Calculated properties

At the r²SCAN level, AgTeCl3F3 [#42] shows a mean density of states in a window of roughly ±0.4 eV centred on EF of 0.169 states/eV per atom. According to r2SCAN+SOC, the CaRuB (100) surface [#129] (slab thickness = 9.9 Å) has a mean density of states in a window of roughly ±0.2 eV centred on EF of 0.526 states/eV per atom. At the optB88-vdW level, a Sn_Ga center in Sc2Ir3Ga [#164] (sublattice concentration 1/6) shows a mean density of states in a window of roughly ±0.4 eV centred on EF of 0.429 states/eV per atom. At the MS0 level, lithium hexafluorotitanate (Li2TiF6) [#162] (remark: doubtful) shows a hole effective mass (harmonic mean over directions) of 2.173 mₑ. At the GGA-PBEsol level, GdRu2B2 [#70] shows a magnetic moment of 1.40 μB/atom. According to r²SCAN, InGa3Se4Te2 [#8] has a computed largest eigenvalue gap in the neighborhood of the Fermi level of 0.974 eV and a computed E_LUMO − E_HOMO of 0.974 eV. According to GGA-PBEsol, the BaCd2 (110) surface [#74] (slab thickness = 6.6 Å) has a surface energy per unit area of 0.68 J m-2. According to HSE, NbCrS5 [P21/m] has a mean density of states in a window of roughly ±0.4 eV centred on EF of 0.158 states/eV per atom, a spin polarisation near the Fermi level of 46.32 % and a largest on-site spin moment of 2.870 Bohr magnetons.